With DFT-HSE06, we obtain for CoPtAl2 in P1, triclinic (remark: doubtful: it includes the strain energy of another functional's geometry) a ΔHf of -0.9 eV/atom.